DFT results

* VMo5 (space group Cmmm): HSE calculated bandgap energy 0.00 eV
* Cs2PbCl2At2 (space group I4/mmm), at 1.5 gigapascals: DFT-LDA calculated minimum direct band gap 1.742 eV